DFT results

Within r2SCAN, the (010) surface plane of SrGeO3 in P-1, No. 2 is found to have an E_surf of 0.44 J m-2.